Simulation summary

When Co5Ni2Ge4 [P3m1] is calculated with MACE-MPA-0 (machine-learned potential), the wavenumber of the lowest-lying optical phonon at the Brillouin zone centre (negative if imaginary) is 69.48 cm-1. We ran MACE-MPA-0 (machine-learned potential) on As4N6O [Pnnm] and found that its wavenumber of the lowest-lying optical phonon at the Brillouin zone centre (negative if imaginary) is -48.87 cm-1. We ran EAM (force field) on TiTaCo3Ag [R3m] and found that its wavenumber of the lowest-lying optical phonon at the Brillouin zone centre (negative if imaginary) is -40.39 cm-1. When Nb2MoWS10 [P-4m2] is calculated with PET-OMAD-S (machine-learned potential), the wavenumber of the lowest-lying optical phonon at the Brillouin zone centre (negative if imaginary) is -52.74 cm-1. We ran MACE-MPA-0 (machine-learned potential) on AuAgCu2In [R3m] and found that its wavenumber of the lowest-lying optical phonon at the Brillouin zone centre (negative if imaginary) is 42.68 cm-1. When Cs3KAg2P2 [Pm] is calculated with PET-MAD-S 1.6+D3(BJ) (machine-learned potential), the wavenumber of the lowest-lying optical phonon at the Brillouin zone centre (negative if imaginary) is 50.80 cm-1. We ran GFN1-xTB (tight binding) on Be4CdSe5 [P3m1] and found that its wavenumber of the lowest-lying optical phonon at the Brillouin zone centre (negative if imaginary) is 23.97 cm-1. When MgBi2O6 [P-31m] is calculated with MACE-MPA-0 (machine-learned potential), the wavenumber of the lowest-lying optical phonon at the Brillouin zone centre (negative if imaginary) is 40.38 cm-1.